Formula	Method	Remark	Migration barrier of the interstitial B (along [0001]) [eV]	Migration barrier of the interstitial B (along [5-720]) [eV]
B diffusion along the Σ13 (31-40)[0001] symmetric tilt grain boundary in hcp Ru	RPBE	the same calculation in r2SCAN missed its lab check	1.08	2.18